{"formula": "GaInY₂C₂O₂", "sg": "P3m1", "case": "m/n superlattice, m = 1, n = 1", "xc": "HSE12s", "calculated band gap [eV]": 2.23}
{"formula": "Ba2PtCuBiSb", "sg": "P-6m2", "case": "1 + 1 superlattice", "xc": "PBEsol", "density of states within about 0.4 eV of the Fermi level [states/eV per atom]": 0.470}
{"formula": "TlCaSCl", "case": "two-dimensional structure, 180°-twisted bilayer, Tl-on-S stacking", "xc": "LAK", "remark": "doubtful", "ionization potential [eV]": 7.31}
{"formula": "Co₃Ir₂", "sg": "I4/mmm", "xc": "PET-OMat-S (machine-learned potential)", "shear modulus (Hill average) [GPa]": 127.9, "Young's modulus (Hill average) [GPa]": 315.0, "elastic constant C11 [GPa]": 389.5, "elastic constant C12 [GPa]": 54.69, "elastic constant C13 [GPa]": 147.3, "elastic constant C33 [GPa]": 282.0}